Computed values

DD-RSH-CAM gives an interstitial F atom in α-alumina a distance from the F atom to its nearest neighbour, Al (charge +3) of 1.77 Å, a distance from the F atom to its nearest neighbour, Al (charge +2) of 1.77 Å, a distance from the F atom to its nearest neighbour, Al (charge +1) of 1.79 Å and a distance from the F atom to its nearest neighbour, Al (charge -1) of 1.79 Å.